First-principles data

Calculations on Cr₂VI₆ (C2/m) with r2SCAN+U+rVV10 shifted to the HSE06 gap yield a real part of the refractive index at 589 nm with the electric field 4° off the a axis of 1.94, a refractive index (589 nm, nearly ⊥ ab plane) of 2.26 and a b-axis refractive index at 589 nm of 2.47.
With r2SCAN shifted to the HSE06 gap, we obtain for CuF2 (C2/m) a n at 589 nm along the indicatrix axis 7° from the crystallographic c axis of 1.67, a b-axis refractive index at 589 nm of 1.67 and an index of refraction at 589 nm approximately perpendicular to the bc-plane of 1.70.